Ta3V5Ru16ZnSi7 (I-4m2) was studied in r2SCAN, where its volume equals 13.4 Å³/atom.

The (301) face of MnCoAl₂ (#139) was studied in r2SCAN, where its work function equals 4.35 eV.

Within HSE06, LiCuO₂ (#227) is found to have a magnetic moment of 0.50 μB/atom.

Y₂FeS₅ (#4) was studied in r2SCAN+rVV10, where its calculated band gap equals 0.00 eV.

Within r2SCAN, the (101̄1) face of Ti₅Si (#155) is found to have a surface energy of 2.22 J/m2.

Ti3C (P6322) was studied in r2SCAN, where its volume equals 14.5 Å³/atom.

The (112) face of Sc₃MnC₄ (#71) was studied in r2SCAN, where its surface energy equals 1.71 J/m2.

Within r2SCAN, Al₃B₇O₁₂N₂ (#156) is found to have a density of 3.27 g/cm³, an energy above competing phases of 90 meV/atom and a cohesive energy of 6.63 eV/atom.

CdNi₂O₄ (#141) was studied in r2SCAN+U, where its shear modulus equals 42 GPa and its Young's modulus equals 115 GPa.

LiScP₈ (#2) was studied in r2SCAN, where its density equals 2.53 g/cm³, its energy above competing phases equals 49 meV/atom and its cohesive energy equals 3.72 eV/atom.

Within r2SCAN+rVV10, Re2BrCl7 (P21/c) is found to have a bulk modulus of 15 GPa.

monoclinic lutetium nickelate was studied in PBEsol+DMFT at 600 K, paramagnetic, where its largest instantaneous local moment along one axis by DMFT equals 1.77 μB, its paramagnet's largest lasting local moment along one axis by DMFT equals 1.63 μB and its gap of the paramagnet by DMFT equals 1.1 eV.

Within r2SCAN, ScAgC (#107) is found to have a formation energy of -0.31 eV/atom.

Mg₄NiMn₃O₈ (#166) was studied in r2SCAN+U, where its bulk modulus equals 168 GPa.

Within r2SCAN+U, CsFeO2 (P21) is found to have a magnetisation with spins free to turn of 0.00 T and a net moment per magnetic atom with spins free to turn of 0.00 μB.

Within r2SCAN, CaB2TeO6 (P-31c) is found to have a formation energy of -2.26 eV/atom.

Within the RPA on formation and cohesion (on r2SCAN's orbitals), Si3B22C4 (P1) is found to have a cohesive energy by the RPA of 5.73 eV per atom and a formation energy by the RPA of -0.05 eV per atom.

Fe₂AlVO₆ (#146) (start: HSE06) was studied in spin-polarised G0W0 from HSE06 (with r2SCAN+U's spin-orbit coupling added), where its band gap by G0W0 from HSE06 with spin-orbit coupling equals 2.17 eV, its splitting of the conduction edge between the spins by G0W0 from HSE06 with spin-orbit coupling equals 1.98 eV and its margin from the conduction edge up to the lowest empty d level by G0W0 from HSE06 with spin-orbit coupling equals 0.00 eV.

Cs₃Fe₂Br₉ (#167) was studied in r2SCAN, where its shear modulus equals 7 GPa and its Young's modulus equals 17 GPa.

Within r2SCAN+rVV10, MnGeS₃ (#11) (remark: the magnetic order is undecided) is found to have a magnetic moment of 0.67 μB/atom.

Within r2SCAN, Mn3Ni (P4/mmm) is found to have a density of 6.87 g/cm³, an energy above competing phases of 8 meV/atom, a cohesive energy of 3.73 eV/atom and a states at Fermi level of 0.68 per eV per atom.

Mg₆CoRu₃ (#155) (double counting: fixed, bands: pbesol, kelvin: 600) was studied in PBEsol+DMFT at 600 K with a fixed double counting, where its magnetic ions' share of the states at the poorer edge of the gap by DMFT, taken as 0 if there is no gap or a wide band sets it equals 0.00 %.

MnFeSe2I (P21/m) was studied in r2SCAN+rVV10, where its calculated band gap equals 0.18 eV.

Within r2SCAN+U, NiRh2O4 (I41md) is found to have a volume of 11.0 Å³/atom.

Within r2SCAN, the (112̄3) face of Ti₅Mn₂Pd₃ (#166) is found to have a surface energy of 1.79 J/m2.

Within r2SCAN, Mn₃CuPo₄ (#111) (remark: the magnetic order is undecided) is found to have a largest atomic moment of 4.23 μB, a magnetisation of 0.19 T, a size of the spin polarisation at Fermi level of 90 % and a lead of parallel spins over the best other order of -126 meV per magnetic atom.

AuSbO (#2) was studied in r2SCAN+rVV10, where its density equals 9.96 g/cm³, its energy above competing phases equals 69 meV/atom, its cohesive energy equals 3.90 eV/atom and its states at Fermi level equals 0.15 per eV per atom.

Within r2SCAN+rVV10, SiB₂CS₂ (#156) is found to have a density of 2.76 g/cm³, an energy above competing phases of 30 meV/atom and a cohesive energy of 5.64 eV/atom.

hexagonal germanium(IV) oxide was studied in AFQMC on cohesion (against r2SCAN), where its correction by AFQMC to the cohesive energy equals 0.04 eV per atom.

Within r2SCAN, Al4Si13 (R3m) (no spin) is found to have a volume of 20.6 Å³/atom.

The (010) surface of Mo3B4O15 (Pm) was studied in r2SCAN, where its surface energy equals 0.44 J/m2.

CoH (P63/mmc) was studied in r2SCAN, where its magnetic moment equals 0.76 μB/atom.